First-principles data

PBE run on rhombohedral Li2TaPO6 (R-3) finished: bulk modulus = 183 GPa
SCAN run on cubic Pb2ScNbO6 (Fm-3m) finished: hole mass (harmonic mean over directions) = 0.471 m_e
GW (G₀W₀@PBE) run on calcite-type InBO3, -1.5% biaxial strain in the (0001) plane finished: calculated smallest direct gap = 5.489 eV
r²SCAN+rVV10 run on rhombohedral tantalum niobium molybdenum carbide (Ta2Nb2MoC5) (R-3m) finished: density of states within about 0.2 eV of the Fermi level = 0.376 states/eV per atom
PBE run on monoclinic lead zirconium titanium oxide (Pb3Zr2TiO9) (Cm), +1.5% uniaxial strain along [001] finished: volume = 14.4 Å³ per atom
GFN1-xTB (tight binding) run on hexagonal tungsten sulfide (WS2) (P63/mmc), +1.2% biaxial strain in the (0001) plane finished: energy relative to the unstrained cell = 3.564 meV/atom, mean in-plane stress, positive in tension = 2.731 GPa
r²SCAN+D3(BJ) run on monoclinic BiSb3SeTe5 (Cm) finished: formation energy = -0.20 eV per atom
LDA run on Mo2SeTe3 (P3m1), +0.75% biaxial strain in the (0001) plane finished: calculated smallest direct gap = 0.776 eV
HSE06@PBE run on Mg2ZnTe3 (I-4m2) finished: calculated smallest direct gap = 2.627 eV
PBE run on cubic iron palladium boride (Fe5Pd5B2) (F-43m) finished: largest spin moment on one atom = 2.820 μB
PBE run on wurtzite SiGe (P63mc), +2% uniaxial strain along [1-100] finished: volume = 22.2 Å³ per atom
HSE06 run on Ba2SrTi3O9 (P4mm), +3% biaxial strain in the (100) plane finished: calculated smallest direct gap = 3.829 eV
PBEsol run on trigonal FeNiSbI (P3m1) finished: density = 8.494 g/cm³, mean distance to the nearest neighbour = 2.566 Å, lattice constant a = 3.929 Å, lattice constant c = 5.311 Å, mean distance from the I site to its 6 nearest neighbours = 2.662 Å
PBE run on MgZnGa4O8 (F-43m) (remark: doubtful) finished: hole mass (harmonic mean over directions) = 2.342 m_e
PBE run on monoclinic Ga2Al2N3As (Cm), +1.5% uniaxial strain along [001] finished: longest distance from As to its first shell of neighbours = 2.309 Å, mean transverse strain = -0.380 %
optB88-vdW run on rhombohedral cesium niobium fluoride (CsNbF6) (R-3), -1% uniaxial strain along [0001] finished: calculated smallest direct gap = 5.367 eV
vdW-DF-C09 run on hexagonal Mg-Li compound Mg7Li (P-6m2), -0.5% biaxial strain in the (0001) plane finished: density of states within about 0.2 eV of the Fermi level = 0.385 states/eV per atom, energy relative to the unstrained cell = 0.354 meV/atom, mean in-plane stress, positive in tension = -0.417 GPa
PBEsol run on monoclinic InSc2BN4 (Cm) finished: density = 4.570 g/cm³, mean distance to the nearest neighbour = 1.832 Å, lattice constant a = 11.40 Å, lattice constant b = 3.433 Å, lattice constant c = 5.737 Å, β of the conventional cell = 118.5 °
r²SCAN run on orthorhombic Hf2SnGeO8 (Cmmm), +0.75% biaxial strain in the (010) plane finished: hole mass (harmonic mean over directions) = 1.745 m_e
PET-OMat-S (machine-learned potential) run on orthorhombic tantalum rhenium molybdenum phosphide (TaRe2Mo2P5) (Amm2), at 7.5 GPa finished: volume = 14.2 Å³ per atom
PBEsol run on monoclinic ordered InSe0.25S0.75 (Pm), +1.2% shear strain between [001] and [010] finished: mean distance to the nearest neighbour = 2.539 Å, shortest distance from In to its first shell of neighbours = 2.511 Å, longest distance from In to its first shell of neighbours = 2.780 Å
PBEsol run on HgGeSb2 (R3m) finished: lattice constant a = 4.496 Å, lattice constant c = 21.69 Å, density = 6.781 g/cm³, mean distance to the nearest neighbour = 2.687 Å, shortest distance from Sb to its first shell of neighbours = 2.628 Å, longest distance from Sb to its first shell of neighbours = 2.819 Å
r²SCAN run on Pb3WO5BrCl (Cmcm) finished: longest distance from Br to its first shell of neighbours = 3.132 Å
PBE+D3(BJ) run on hexagonal BiSbAs2Cl2 (P-6m2) finished: calculated band gap = 0.00 eV
PBEsol run on Li2CuMn3O8 (R3m) finished: density = 4.607 g/cm³, mean distance to the nearest neighbour = 1.895 Å, lattice constant a = 5.689 Å, lattice constant c = 14.28 Å, mean distance from the Cu site to its 4 nearest neighbours = 1.938 Å
PET-MAD-S 1.6 (machine-learned potential) run on trigonal tungsten rhenium oxide (W2ReO9) (P-3m1), +2.4% biaxial strain in the (0001) plane, other dimensions held finished: energy relative to the unstrained cell = 23.46 meV/atom, mean in-plane stress, positive in tension = 11.06 GPa
rev-vdW-DF2 run on orthorhombic GeSe, +1.5% uniaxial strain along [001] finished: hole mass (harmonic mean over directions) = 0.372 m_e
HSE06@PBE run on MgSn3O4, sheet (remark: doubtful) finished: electron affinity = 2.50 eV
r²SCAN run on monoclinic scandium aluminum oxide (ScAlO3) (Cm), -0.8% uniaxial strain along [100] finished: energy relative to the unstrained cell = 0.331 meV/atom, uniaxial stress, positive in tension = -1.218 GPa
LDA run on rhombohedral TiSi4C5 (R3m), at 6 GPa finished: lattice constant a = 3.070 Å, lattice constant c = 38.15 Å, density = 3.524 g/cm³, mean distance to the nearest neighbour = 1.873 Å, shortest distance from Ti to its first shell of neighbours = 1.948 Å, longest distance from Ti to its first shell of neighbours = 2.030 Å
r²SCAN run on hexagonal LaH3O3 finished: calculated smallest direct gap = 4.168 eV
PBEsol run on monoclinic ordered Sn0.75Ge0.25 (C2/m), +0.75% uniaxial strain along [100] finished: longest distance from Sn to its first shell of neighbours = 3.116 Å, mean transverse strain = -0.235 %